Calculated properties

Calculations on Nb5Ru (P4/mmm) with PET-MAD-S 1.6 (machine-learned potential) yield an elastic stiffness coefficient c44 of 32.62 GPa, a Hill-averaged Poisson ratio of 0.364, an aggregate compressional wave velocity V_P of 4.604 km s⁻¹, a polycrystalline transverse sound velocity of 2.131 km s⁻¹ and a Debye characteristic temperature from elastic data of 276.2 K.

Calculations on HfPdNi (I4mm) with r²SCAN yield a theoretical E_gap of 0.00 eV.

With r²SCAN, we obtain for SrCa2N2 (P-3m1) a V/N of 18.5 Å³ per atom.

Calculations on Pb3Ta2O8 (R-3m) (on the lattice of Ba3Ta2O8) with MACE-MPA-0 (machine-learned potential) yield a lowest ω_opt(Γ) (< 0 if imaginary) of -52.68 cm-1.